DFT results

r²SCAN+rVV10 run on T-phase (P42/nmc) Hf0.5Zr0.5O2 (100) film with 16 layers of metal ions and vacuum on both sides, clean slab, Hf and Zr on alternating planes, indexed to a 3.6 × 3.6 × 5.2 Å bulk cell (remark: not checked against measurements; the k-mesh can miss a band edge) finished: electron affinity (from the bulk band edge, mean of both faces) = 1.39 eV
HSE06 on r²SCAN+rVV10 geometries run on a free-standing (-101) film of 8 cation layers cut from monoclinic (P21/c) HfO2, with 1 × (O added as a peroxide) on each face per 35 Å² cell (remark: not checked against measurements; the k-mesh can miss a band edge) finished: electron affinity (from the bulk band edge, mean of both faces) = 3.52 eV
one-shot HSE06 on r²SCAN+rVV10 orbitals and geometries run on a free-standing (001) film of 6 cation layers cut from monoclinic (P21/c) ZrO2, with 2 NH3 taken up on each face per 27 Å² cell (remark: not checked against measurements; sensitive to the arrangement of H; the k-mesh can miss a band edge) finished: electron affinity (from the bulk band edge, mean of both faces) = 0.08 eV
one-shot HSE06 on r²SCAN+rVV10 orbitals and geometries run on unsupported 7-cation-layer slab model of the rutile (P42/mnm) SnO2 (001) surface, pristine surface (remark: not checked against measurements; a one-shot gap may be too wide; the k-mesh can miss a band edge) finished: electron affinity (from the bulk band edge, mean of both faces) = 4.66 eV
one-shot HSE06 on r²SCAN+rVV10 orbitals and geometries run on unsupported (100) thin film of brookite-phase TiO2 with 6 cation layers, planes indexed using lattice constants 9.2, 5.4, 5.1 Å, after adsorption of 3 HF on each face of the 28 Å² cell (remark: not checked against measurements; some molecules are loosely bound and turn easily; sensitive to the arrangement of H; one-shot gaps come out too wide in this compound; the k-mesh can miss a band edge) finished: electron affinity (from the bulk band edge, mean of both faces) = 4.44 eV
r²SCAN+rVV10 run on unsupported monoclinic θ-Al2O3(001) film (C2/m, 6 cation layers), Miller indices referred to a 11.8 × 2.9 × 5.6 Å cell, 2×1 surface cell, 2 HF adsorbed per 34 Å² cell on each surface (remark: not checked against measurements; sensitive to the arrangement of H; the k-mesh can miss a band edge) finished: electron affinity (from the bulk band edge, mean of both faces) = 2.66 eV
r²SCAN+rVV10 run on free-standing (110) film of 3 cation layers cut from zinc blende (F-43m) AlN, indices in the a, b, c = 4.4, 4.4, 4.4 Å setting, adsorbate-free (remark: not checked against measurements; the k-mesh can miss a band edge) finished: electron affinity (from the bulk band edge, mean of both faces) = 2.40 eV
HSE06 on r²SCAN+rVV10 geometries run on free-standing (10-10) film of 3 cation layers cut from hexagonal (P-3m1) La2O3, indices in the a, b, c = 3.9, 3.9, 6.1 Å setting, adsorbate-free (remark: not checked against measurements; the k-mesh can miss a band edge) finished: electron affinity (from the bulk band edge, mean of both faces) = 0.76 eV